First-principles data

crystal, case, functional, remark, d_min(Al_ads-Ru_surf) [angstrom]
AlHMe2 adsorbed on bare Ru(0001), "molecular adsorption, coverage 0.99 nm⁻²", vdW-DF2, "at best metastable, as a reacted form is lower in r2SCAN+rVV10", 2.61